{"formula": "Ga2PSb", "sg": "P-4m2", "case": "P-4m2 order with 33% unlike pairs", "xc": "DFT (r2SCAN)", "formation enthalpy [eV atom⁻¹]": -0.30}
{"formula": "RbO₄Cl", "sg": "Cmcm, no. 63", "xc": "DFT (PBE)", "remark": "doubtful: it includes the strain energy of another functional's geometry", "formation enthalpy [eV atom⁻¹]": -0.60, "observed": "RbO4Cl (Pnma): formation enthalpy = -434.4 kJ/mol (298.15 K)"}
{"formula": "Ge9Si", "sg": "R3m", "xc": "MACE-MPA-0 (machine-learned potential)", "formation enthalpy [eV atom⁻¹]": 0.01}
{"formula": "Ba₂ZrTiO₆", "sg": "Amm2, no. 38", "xc": "SevenNet-l3i5 (machine-learned potential)", "formation enthalpy [eV atom⁻¹]": -3.15}
{"formula": "Mn₃Co₃Ga₂N₂", "sg": "Pmmm, no. 47", "xc": "DFT (PBE)", "remark": "doubtful: it includes the strain energy of another functional's geometry", "formation enthalpy [eV atom⁻¹]": -0.22}
{"formula": "CdZn₃O₄", "sg": "P3m1, no. 156", "xc": "PW91", "formation enthalpy [eV atom⁻¹]": -1.48}
{"formula": "Li₂NiV₃O₁₀", "sg": "Pm, no. 6", "xc": "PBE+U", "formation enthalpy [eV atom⁻¹]": -2.06}
{"formula": "Cs₄RuPtF₁₂", "sg": "P-3m1, no. 164", "xc": "PW91", "remark": "doubtful: it includes the strain energy of another functional's geometry", "formation enthalpy [eV atom⁻¹]": -2.46}
{"formula": "PtSn₂S₆", "case": "ultrathin sheet", "xc": "PET-OMAD-S (machine-learned potential)", "formation enthalpy [eV atom⁻¹]": -0.45}
{"formula": "ScAuC₂", "sg": "P4/nmm, no. 129", "xc": "DFT (PBE)", "formation enthalpy [eV atom⁻¹]": 0.25}
{"formula": "Ti₂Pd₃Ni₃", "sg": "P6₃/mmc, no. 194", "xc": "DFT (PBE)", "formation enthalpy [eV atom⁻¹]": -0.51}
{"formula": "MgCd₃Zn₂S₆", "sg": "P3m1, no. 156", "xc": "PET-OMat-S+D3(BJ) (machine-learned potential)", "formation enthalpy [eV atom⁻¹]": -0.86}
{"formula": "Ba₂TaSnO₆", "sg": "P4/mmm, no. 123", "xc": "DFT (PBE)", "remark": "doubtful: it includes the strain energy of another functional's geometry", "formation enthalpy [eV atom⁻¹]": -2.52}
{"formula": "monoclinic ZrO2", "sg": "P21/c", "xc": "SevenNet-0 (machine-learned potential)", "formation enthalpy [eV atom⁻¹]": -3.38, "observed": "formation enthalpy = -1097.5 kJ/mol (α, 298 K)"}
{"formula": "WReS4", "sg": "P-6m2", "xc": "PBE+rVV10L", "formation enthalpy [eV atom⁻¹]": -0.60}
{"formula": "Co₂Ni₂GeSi₃", "sg": "Pm, no. 6", "xc": "DFT (PBE)", "remark": "doubtful: it includes the strain energy of another functional's geometry", "formation enthalpy [eV atom⁻¹]": -0.44}
{"formula": "HfSnSe4", "sg": "P2/m", "xc": "DFT-LDA", "remark": "doubtful: it includes the strain energy of another functional's geometry", "formation enthalpy [eV atom⁻¹]": -0.77}
{"formula": "BeLa₂As₂Te", "sg": "P-6m2, no. 187", "xc": "SevenNet-l3i5 (machine-learned potential)", "formation enthalpy [eV atom⁻¹]": -0.95}
{"formula": "ZrRuSi", "sg": "P-62m", "xc": "DFT (r2SCAN)", "formation enthalpy [eV atom⁻¹]": -1.00}
{"formula": "Ge₅S₂Se₃", "sg": "Immm, no. 71", "xc": "optB86b-vdW", "remark": "doubtful: it includes the strain energy of another functional's geometry", "formation enthalpy [eV atom⁻¹]": -0.32}
{"formula": "Hf₂SnGeO₈", "sg": "P2, no. 3", "xc": "DFT (r2SCAN)", "formation enthalpy [eV atom⁻¹]": -2.80}
{"formula": "RbLiTa₂O₆", "sg": "Amm2, no. 38", "xc": "DFT (PBE)", "formation enthalpy [eV atom⁻¹]": -2.61}
{"formula": "PbSi₉", "sg": "C2, no. 5", "xc": "PBE+D3", "remark": "doubtful: it includes the strain energy of another functional's geometry", "formation enthalpy [eV atom⁻¹]": 0.36}
{"formula": "TiSSe", "sg": "P3m1, no. 156", "xc": "PBE+D3(BJ)", "formation enthalpy [eV atom⁻¹]": -1.27}